Simulation summary

Within LAK on r2SCAN geometries, a Zn atom (bonded to 4 O; 3.25 Å from the defect) at interstitial H (charge -1; as H on metal; nearest metals Zn at 1.6 Å, In at 2.0 Å, Zn at 3.2 Å, Zn at 3.3 Å and In at 3.7 Å) in underdense amorphous InGaZnO4 of density 5.53 g/cm³ (remark: such values missed their lab check; a learned potential made the glass; usually not the lowest form at this charge) is found to have a ⁶⁷Zn NMR quadrupolar coupling parameter C_Q of 22.9 MHz.